DFT results

| compound | symmetry | case | theory | remark | calculated band gap [eV] | measured |
|---|---|---|---|---|---|---|
| rhombohedral Ge2SeTe | R3m, #160 | sheet, 2 layers thick | HSE06 | doubtful: the run may have ended in a false, metastable or unconverged electronic or spin state | 0.00 | - |
| hexagonal SrCu3 | P6_3/mmc, #194 | (10-10)-oriented surface, 10.8 Å thin film | HSE06 | - | 0.00 | - |
| PtNi2Ge4 | R-3m | - | LDA | - | 0.00 | - |
| rhombohedral Ni2Se3 | R-3c, #167 | (10-11)-oriented surface, 5.0 Å thin film | PBEsol | - | 0.00 | - |
| Ca3Mg3In2Ga | - | (10-10) film, about 14 Å thick, orientation given in the ordered crystal's axes, with barium in place of the outermost calcium | HISS | - | 0.00 | - |
| BaSrScBiO6 | R3 | - | CAM-B3LYP | - | 6.59 | - |
| orthorhombic Ag3SF2 | Immm, #71 | (010)-oriented surface, 7.3 Å thin film | HSE06 | - | 0.00 | - |
| Pd4Cu5 | I4/mmm | (100) surface, 8.0 Å film | HISS | - | 0.00 | - |
| VOBr2 | Immm | - | r2SCAN+rVV10 | doubtful: the gap is so narrow that the bands may be crossed or inverted | 0.10 | - |
| tetragonal NbAu2Ag | P4/mmm, #123 | (110)-oriented surface, 6.1 Å thin film | LDA | - | 0.00 | - |
| rhombohedral CsLuTe2 | R-3m, #166 | - | EV93 | - | 1.68 | - |
| trigonal AlSiO3 | P-31m, #162 | (10-10)-oriented surface, 8.2 Å thin film | HSE06 | - | 5.09 | - |
| tetragonal CaAl2Se4 | I422, #97 | (100)-oriented surface, 7.4 Å thin film | HSE06 | - | 3.86 | - |
| tetragonal Pd5Zn4Al | P4/mmm, #123 | (110)-oriented surface, 4.4 Å thin film | HSE06 | - | 0.00 | - |
| hexagonal Cu3Sn | P6_3/mmc, #194 | (11-20)-oriented surface, 8.2 Å thin film | HSE06 | - | 0.00 | bulk Cu3Sn (phase not stated): band gap 0 eV (a metal, no gap) |
| tetragonal NaPoSe2 | I4_1/amd, #141 | (101)-oriented surface, 10.7 Å thin film | PBEsol | - | 0.00 | - |